Simulation summary

Boltzmann equation in r2SCAN+U predicts that triclinic copper(II) metavanadate (CuV2O6) in P-1, No. 2 (remark: without scattering by spins) has a κL,max/κL,min at 300 K from the r²SCAN+U phonon BTE of 2.87, a lattice thermal conductivity along the least conductive direction at 300 K (BTE, r2SCAN+U) of 2.73 W/m·K and a mean phonon thermal conductivity κph at 300 K calculated using r2SCAN with a Hubbard U correction of 5.25 W/m·K.